According to LDA on r2SCAN+rVV10 geometries, a free-standing (101) film of 12 cation layers cut from polar orthorhombic (Pca21) HfO2 (polar axis c, 1×2 cell, with 1 × (O²⁻ added on the positive face and O²⁻ taken off on the negative face) per 73 Å² cell) (remark: not checked against measurements) has a surface energy (mean of both faces) of 2.0 J/m2, an energy relative to the bulk monoclinic (P21/c) phase of 432.6 meV per cation, an energy of the crystal that it was cut from relative to the bulk monoclinic (P21/c) phase of 48.6 meV per cation, an energy change from the bare film (per pair of charges put on the faces, negative if favorable) of -3.029 eV and a vacuum level at the polarization's positive face minus that at its negative face of 0.71 eV.
According to PBEsol on r2SCAN+rVV10 geometries, a free-standing (011) slab of polar orthorhombic (Pca21) ZrO₂ with 8 cation layers (spontaneous polarization along c, positive termination gains 1 F⁻ and negative termination has 1 O swapped for F, both per 38 Å²) (remark: not checked against measurements) has a surface energy (mean of both faces, relative to the crystal and free HF and H2O at 0 K) of 0.8 J/m2, an energy relative to the bulk monoclinic (P21/c) phase and free HF and H2O at 0 K of 302.1 meV per cation, an energy of the crystal that it was cut from relative to the bulk monoclinic (P21/c) phase of 52.3 meV per cation and a vacuum level at the polarization's positive face minus that at its negative face of 1.83 eV.
According to r2SCAN+rVV10, a t-Hf₀.₅Zr₀.₅O₂ (101) slab in vacuum (P42/nmc, 3 cation layers) (indices in the a, b, c = 3.6, 3.6, 5.2 Å setting, Hf/Zr alternating plane by plane, adsorbate-free) (remark: not checked against measurements; it may have no barrier to the lower form; only metastable) has a surface energy (mean of both faces) of 1.5 J/m2, an energy relative to the bulk monoclinic (P21/c) phase of 795.5 meV per cation, an energy above the lowest structure found for this film of 10 meV per cation and a magnitude of the difference between its faces' vacuum levels of 0.04 eV.